Calculated properties

When BaPd2P4 in I4/mmm is calculated with r2SCAN, the net magnetic moment is 0.00 μB/atom.